DFT results

Within r²SCAN+rVV10, an M-phase (P21/c) Hf0.5Zr0.5O2 (-111) film with 2 layers of metal ions and vacuum on both sides (layered order with Hf and Zr each on every other plane, no surface passivation) (remark: this method missed its lab check) is found to have a percent change in the distance between cation planes 1 and 2 with respect to the bulk (counting from the side with the higher vacuum level) of 0.8 %.
a free-standing (100) film of 2 cation layers cut from cubic (Fm-3m) ZrO2 (bare, held to its symmetry) was studied in r²SCAN+rVV10 (remark: this method missed its lab check; keeps its phase only while its symmetry is held), where its interlayer relaxation between cation layers 1 and 2 relative to the bulk (numbered from the surface, averaged over both faces) equals 0.6 %.
Within r²SCAN+rVV10, a free-standing (001) slab of polar orthorhombic (Pca21) HfO2 with 6 cation layers (polar axis [001], no adsorbates, faces labeled by the initial (as-cut) polarization direction) (remark: this method missed its lab check; the film left that phase as it relaxed, and what it became depends on the search) is found to have a Δd_1,2/d_bulk (cation layers counted from the positive-polarization face) of 4.6 %, a Δd_2,3/d_bulk (cation layers counted from the positive-polarization face) of 4.1 %, a Δd_3,4/d_bulk (cation layers counted from the positive-polarization face) of 3.8 %, a Δd_4,5/d_bulk (cation layers counted from the positive-polarization face) of 4.1 % and a Δd_5,6/d_bulk (cation layers counted from the positive-polarization face) of 4.6 %.